{"formula": "Si2H6 adsorbed on Ni/Si-terminated NiSi(111) precovered with 6.9 Cl per nm²", "case": "1.16 nm² cell", "xc": "rev-vdW-DF2", "shortest bond from adsorbate Si to surface Ni [Å]": 2.70, "shortest bond from adsorbate H to surface Ni [Å]": 1.62, "longest Si-H bond length within the adsorbate [Å]": 1.58, "Si-Si bond length within the adsorbate [Å]": 2.36}